First-principles data

elementary step HCOOH* + * → COOH* + H* on Pt(111) / harmonic transition-state theory on RPBE//rev-vdW-DF2 / log10 of the forward rate constant in s⁻¹ (200 °C) 6.8 / log10 of the forward rate constant in s⁻¹ (300 °C) 7.9 / log10 of the forward rate constant in s⁻¹ (400 °C) 8.7 / log10 of the backward rate constant in s⁻¹ (300 °C, per site at unit coverages) 5.3 / log10 of the reaction probability per collision from the gas (300 °C) -9.1
reaction Ir(EtCp)(chd)* → Ir(cyclo[CH2CHCHCHCHCH])(EtCp)* + H* on Ir(100), chd: 1,3-cyclohexadiene / harmonic transition-state theory on r²SCAN+rVV10//rev-vdW-DF2 (remark: the same calculation in rev-vdW-DF2 missed its lab check on barriers; an adsorbed state has a lower form, perhaps behind a barrier) / log10 of the forward rate constant in s⁻¹ (200 °C) 6.7 / log10 of the forward rate constant in s⁻¹ (300 °C) 7.8 / log10 of the forward rate constant in s⁻¹ (400 °C) 8.5
CH3OH* decomposition to CH3O* + H* over Rh(111) in the presence of coadsorbed ethylcyclopentadienyl (EtCp) at 1.9 nm⁻², 1.57 nm² of surface per periodic cell / harmonic transition-state theory on RPBE//rev-vdW-DF2 / log10 of the forward rate constant in s⁻¹ (200 °C) 2.0 / log10 of the forward rate constant in s⁻¹ (300 °C) 3.7 / log10 of the forward rate constant in s⁻¹ (400 °C) 4.9 / log10 of the backward rate constant in s⁻¹ (300 °C, per site at unit coverages) 7.9
CH3CH2CH* → CH3CH2C* + H* on the Si-terminated Mo5Si3(110) surface / harmonic transition-state theory on optB88-vdW//rev-vdW-DF2 (remark: the same calculation in rev-vdW-DF2 missed its lab check on barriers) / log10 of the forward rate constant in s⁻¹ (200 °C) 8.0 / log10 of the forward rate constant in s⁻¹ (300 °C) 8.9 / log10 of the forward rate constant in s⁻¹ (400 °C) 9.5 / log10 of the backward rate constant in s⁻¹ (300 °C, per site at unit coverages) 4.8
the reaction MoOCl* → MoO* + Cl* on Si-terminated Mo3Si(110) precovered with 11.8 O per nm², 1.35 nm² cell / harmonic transition-state theory on RPBE//rev-vdW-DF2 (remark: the surface itself rearranges; the layer rearranges into a higher form than its reference, and a lower one may exist; the layer has a lower arrangement that the search missed; the barrier may be too high, as the path starts above the reactants' lowest state) / log10 of the forward rate constant in s⁻¹ (200 °C) -8.8 / log10 of the forward rate constant in s⁻¹ (300 °C) -5.1 / log10 of the forward rate constant in s⁻¹ (400 °C) -2.6
reaction Ru(Me-amd)2(CO)2* + H* → Ru(Me-amd)(CO)2* + HMe-amd* on Ru(10-15) precovered with 11.8 H per nm², 1.69 nm² cell, HMe-amd: N,N'-dimethylacetamidine, Me-amd: N,N'-dimethylacetamidinate / harmonic transition-state theory on optB88-vdW//rev-vdW-DF2 (remark: the same calculation in rev-vdW-DF2 missed its lab check on clean surfaces' barriers; an adsorbed state may be short-lived; the barrier may be far too high, as the path may not begin at the reactant's lowest pose; the barrier may be too low, as DFT didn't follow the whole path; DFT didn't follow the whole path; may be too fast, as any rise to the separated fragments isn't counted) / log10 of the forward rate constant in s⁻¹ (200 °C, per site at unit coverages) -7.8 / log10 of the forward rate constant in s⁻¹ (300 °C, per site at unit coverages) -4.2 / log10 of the forward rate constant in s⁻¹ (400 °C, per site at unit coverages) -1.6
dissociation of adsorbed CH3OH into adsorbed CH3O and H on Mo(321) with 2.4 preadsorbed Cp ligands per nm², 1.67 nm² of surface per periodic cell / harmonic transition-state theory on optB88-vdW//rev-vdW-DF2 (remark: the same calculation in rev-vdW-DF2 missed its lab check on clean surfaces' barriers; the layer has a lower arrangement that the search missed) / log10 of the forward rate constant in s⁻¹ (200 °C) 11.7 / log10 of the forward rate constant in s⁻¹ (300 °C) 11.9 / log10 of the forward rate constant in s⁻¹ (400 °C) 12.1 / log10 of the backward rate constant in s⁻¹ (300 °C, per site at unit coverages) -3.1
reaction Co(EtCp)* + H* → Co* + EtCpH* on Co/Si-terminated CoSi2(110), EtCpH: 1-ethylcyclopentadiene / harmonic transition-state theory on optB88-vdW//rev-vdW-DF2 (remark: the same calculation in rev-vdW-DF2 missed its lab check on barriers) / log10 of the forward rate constant in s⁻¹ (200 °C, per site at unit coverages) 3.4 / log10 of the forward rate constant in s⁻¹ (300 °C, per site at unit coverages) 5.1 / log10 of the forward rate constant in s⁻¹ (400 °C, per site at unit coverages) 6.3 / log10 of the backward rate constant in s⁻¹ (300 °C, per site at unit coverages) 3.0
elementary step CH3N(C)CH2C(CH3)O* + * → CH3N(C)CH2C(CH2)O* + H* on Ni(111) / harmonic transition-state theory on RPBE//rev-vdW-DF2 / log10 of the forward rate constant in s⁻¹ (200 °C) 8.5 / log10 of the forward rate constant in s⁻¹ (300 °C) 9.3 / log10 of the forward rate constant in s⁻¹ (400 °C) 9.9 / log10 of the backward rate constant in s⁻¹ (300 °C, per site at unit coverages) 6.4
SiH2Cl2(a) → SiHCl2(a) + H(a) on Si-terminated TaSi2(10-12) predosed to a coverage of 17.7 Ta atoms/nm², 1.53 nm² of surface per periodic cell / harmonic transition-state theory on r²SCAN+rVV10//rev-vdW-DF2 (remark: the same calculation in rev-vdW-DF2 missed its lab check on clean surfaces' barriers; the surface itself rearranges; an adsorbed state may be short-lived; it may split as it lands; the layer has a lower arrangement that the search missed; the barrier may be far too high, as the path may not begin at the reactant's lowest pose; the saddle is mainly another motion than the bond's breaking; further bonds break past the saddle) / log10 of the forward rate constant in s⁻¹ (200 °C) -16.1 / log10 of the forward rate constant in s⁻¹ (300 °C) -10.8 / log10 of the forward rate constant in s⁻¹ (400 °C) -7.2
reaction Co(iPr-amd)2* → Co(CH3CH(CH3)NC(CH3)NC(CH3)CH3)(iPr-amd)* + H* on Co/Si-terminated CoSi(100) precovered with 5.1 Cl per nm², 1.56 nm² cell, iPr-amd: N,N'-diisopropylacetamidinate / harmonic transition-state theory on r²SCAN+rVV10//rev-vdW-DF2 (remark: the same calculation in rev-vdW-DF2 missed its lab check on clean surfaces' barriers; the energy of spin polarization is rev-vdW-DF2's; includes a transfer of charge that depends on the cell, and is probably overstated; the slab's lower magnetic state isn't used; may be too fast, as any rise to the separated fragments isn't counted; may be off by tenths of an eV, from the treatment of spin; may be bound too weakly, as this method favours another spin) / log10 of the forward rate constant in s⁻¹ (200 °C) 2.3 / log10 of the forward rate constant in s⁻¹ (300 °C) 3.9 / log10 of the forward rate constant in s⁻¹ (400 °C) 5.0
reaction RuF* → Ru* + F* on Ru/Si-terminated CsCl-type RuSi(110) precovered with 14.4 Ru per nm², 0.97 nm² of surface per periodic cell / harmonic transition-state theory on optB88-vdW//rev-vdW-DF2 (remark: the same calculation in rev-vdW-DF2 missed its lab check on clean surfaces' barriers; the surface itself rearranges; the program warned about an electronic state) / log10 of the forward rate constant in s⁻¹ (200 °C) 5.2 / log10 of the forward rate constant in s⁻¹ (300 °C) 6.5 / log10 of the forward rate constant in s⁻¹ (400 °C) 7.4 / log10 of the backward rate constant in s⁻¹ (300 °C, per site at unit coverages) 6.2